PET-OMat-S (machine-learned potential) gives Ag₂IrRuLa₄ (space group Pm) a transverse speed of sound in a polycrystal of 1.369 km/s and an elastic Debye temperature of 153.0 K.
PET-OMAD-S (machine-learned potential) gives Pb₂SiGe₅ (space group Cm) a transverse speed of sound in a polycrystal of 1.889 km/s and an elastic Debye temperature of 210.9 K.
PBEsol predicts that AlB₄P₄Sb (space group Imm2) has a transverse speed of sound in a polycrystal of 5.090 km/s and an elastic Debye temperature of 689.3 K.
PET-OMat-S (machine-learned potential) gives In₃Hg₃AsP₂Se₃ (space group Cm) a transverse speed of sound in a polycrystal of 1.821 km/s and an elastic Debye temperature of 197.2 K.
PBEsol gives CaAgKSeS (space group P-1) a transverse speed of sound in a polycrystal of 1.596 km/s and an elastic Debye temperature of 172.0 K.
r²SCAN predicts that Al₅GaSb₆ (space group Pmm2) has a transverse speed of sound in a polycrystal of 2.731 km/s and an elastic Debye temperature of 292.4 K.
HSE06 gives Zr₄Te₃S (space group Pm) a transverse speed of sound in a polycrystal of 2.693 km/s and an elastic Debye temperature of 314.6 K.
PBEsol predicts that BaGa2O4 (space group Ama2) has a transverse speed of sound in a polycrystal of 2.454 km/s and an elastic Debye temperature of 327.8 K.